Simulation summary

Ge1 Rh2 Si1 [Pmc21] (3 + 3 superlattice) was studied in GGA-PBEsol, where its calculated band gap equals 0.00 eV.